Calculated properties

With rev-vdW-DF2 with HSE06 band edges, we obtain for an Ir(Y) center in cubic yttrium sesquioxide (Wyckoff 8a site with 6 O neighbours, mean distance 2.28 Å, chemical potentials set to the elemental phases) (remark: not checked against measurements) a formation energy with Fermi level in mid gap of 8.97 eV and a most stable charge with Fermi level in mid gap of 0.00 e.